Computed values

r²SCAN+D4 run on (110) MgAg₂La surface (space group Fm3̄m), slab thickness = 5.0 Å finished: E_vac − EF = 2.73 eV
PBEsol run on YInN₂ (space group I4₁/amd) finished: average volume per atom = 13.4 Å³/atom
PBEsol run on M'-LuTaO4 (space group P2/c) finished: heat of formation = -3.29 eV/atom
PBEsol run on (112̄0) TiP-type HfAs surface, slab thickness = 7.5 Å finished: E_vac − EF = 4.19 eV
PBE+D3(BJ) run on KInTe₂ (space group I4/mcm) finished: heat of formation = -0.73 eV/atom
PBEsol run on (112̄0) AuCd surface (space group P6̄m2), slab thickness = 7.6 Å finished: surface energy = 0.90 J/m2
LDA run on TiS₂ (space group P3̄m1), isolated sheet, 1L nanosheet (remark: doubtful: it includes the strain energy of another functional's geometry) finished: heat of formation = -1.41 eV/atom
optB88-vdW run on Ti₄Ge₂Ni₃Si₃ (space group C2) (remark: doubtful: it includes the strain energy of another functional's geometry) finished: heat of formation = -0.31 eV/atom
PBEsol run on MgZnGe₂O₆ (space group R3), Ag incorporated on the Zn sublattice, 1 of 4 replaced finished: total magnetization of the cell = 1 μB, largest atomic spin magnetic moment = 0.407 μB
r2SCAN run on tetragonal SrTiO3 (space group I4/mcm) finished: heat of formation = -3.48 eV/atom; vs lab value: SrTiO3 (Pm-3m): formation enthalpy -1672.4 kJ/mol (298 K)
PBE run on Pb2Si3C5 (space group C2) finished: bulk modulus K = 156 GPa
r2SCAN run on (001) pyrite IrO₂ surface, slab thickness = 4.9 Å finished: E_vac − EF = 5.52 eV
HSE06 run on As₂Te₃ (space group C2/m), isolated sheet, 3 layers thick (remark: doubtful: the step to a band edge, which was taken from another method's bands, may not hold here) finished: ionization potential = 5.05 eV
PET-OMat-S (machine-learned potential) run on Sc₆GaTe₂ (space group P6̄2m) finished: average volume per atom = 22.7 Å³/atom
PBE run on (001) AuCuIn surface (space group Cmcm), slab thickness = 11.3 Å finished: mean nearest-neighbour (NN) spacing = 2.760 angstrom, slab thickness d between the centres of the outermost atoms = 9.430 angstrom, minimum interatomic distance = 2.726 angstrom
PW91 run on (112̄0) ordered ZnSe₀.₅Te₀.₅ surface (space group P3m1), slab thickness = 6.2 Å (remark: doubtful: it includes the strain energy of another functional's geometry) finished: surface energy = 0.28 J/m2
PET-OMAD-S (machine-learned potential) run on TaNbAsP (space group Imm2) finished: lowest zone-center optical phonon frequency (negative if imaginary) = 131.2 1/cm
MACE-MPA-0 (machine-learned potential) run on SrCaCd₄Sb₄ (space group C2/m) finished: polycrystalline shear modulus in the Voigt-Reuss-Hill approximation = 13.29 GPa, Young's modulus (Voigt–Reuss–Hill average) = 35.77 GPa, frequency of the highest optical mode at Γ in the computed cell = 138.5 1/cm, excess enthalpy over a mechanical mixture of P3̄m1 CaCd₂Sb₂ and P3̄m1 SrCd₂Sb₂ = 2.912 meV/atom, Poisson's ratio (Voigt–Reuss–Hill average) = 0.346, longitudinal sound velocity vl (polycrystalline) = 3.122 km s⁻¹
vdW-DF-C09 run on Cu3Se2 (space group P-421m), (100) surface, 12.5 Å film (remark: doubtful: it includes the strain energy of another functional's geometry) finished: surface energy = 1.39 J/m2
PBEsol run on (112̄0) GaAlAsSb surface (space group R3m), slab thickness = 6.3 Å finished: E_vac − EF = 4.96 eV
PBE run on TiSiO4 (space group Cmmm) finished: hole conductivity effective mass (directional harmonic mean) = 1.869 mₑ, polycrystalline shear modulus in the Voigt-Reuss-Hill approximation = 144.5 GPa, Young's modulus (Voigt–Reuss–Hill average) = 359.9 GPa, Poisson's ratio (Voigt–Reuss–Hill average) = 0.245, longitudinal sound velocity vl (polycrystalline) = 10.17 km s⁻¹
PBE run on (110) AgNiCuAl surface (space group P4mm), slab thickness = 6.2 Å finished: calculated VBM–CBM gap = 0.00 eV
mBJ run on ordered GeTe₀.₂₅Se₀.₇₅ (space group R3m) finished: calculated maximum gap around the Fermi energy = 0.206 eV, calculated energy gap between occupied and unoccupied states = 0.206 eV
PBEsol run on ordered Zr₀.₅Ti₀.₅O₂ (space group I4̄m2), Nb incorporated on the Ti sublattice, doped at 1 in 5, biaxially strained by -1% in the (001) plane (remark: doubtful) finished: total magnetization of the cell = 0.111 μB, largest atomic spin magnetic moment = 0.018 μB
PBEsol run on bixbyite Mn₂O₃ (space group Ia3̄), neutral Mn vacancy (site 1 of 2), 40-atom simulation cell finished: total magnetization of the cell = 57 μB, largest atomic spin magnetic moment = 3.114 μB
MACE-MPA-0 (machine-learned potential) run on TiTa₂Nb₂N₅ (space group C2/m) finished: average volume per atom = 10.7 Å³/atom
LDA run on chalcopyrite CdGeAs₂ finished: average volume per atom = 24.3 Å³/atom
SevenNet-0 (machine-learned potential) run on AlAg (space group P4/mmm), neutral Ag-on-Al antisite (next to 12 Al), 24-atom cell, Ag-rich finished: ΔEf = -0.07 eV
MACE-MPA-0 (machine-learned potential) run on CuNiAl₂ (space group P4/mmm) finished: excess enthalpy over a mechanical mixture of Pm3̄m NiAl and Pm3̄m CuAl = -25.48 meV/atom
PBE run on In₄AsSbP₂ (space group Amm2) finished: calculated density = 5.027 g/cm3, mean nearest-neighbour (NN) spacing = 2.642 angstrom, unit cell dimension a = 4.368 angstrom, lattice parameter b = 8.760 angstrom, unit-cell parameter c = 12.39 angstrom, mean separation ⟨d⟩ between antimony and its 4 closest neighbors = 2.795 angstrom
PBE run on (001) Sc₂Pt surface (space group Pnma), slab thickness = 12.4 Å finished: mean nearest-neighbour (NN) spacing = 2.658 angstrom, slab thickness d between the centres of the outermost atoms = 10.98 angstrom, minimum interatomic distance = 2.585 angstrom
PBE run on Mn₃ReNi₈In₄ (space group Pm3̄m) finished: calculated VBM–CBM gap = 0.00 eV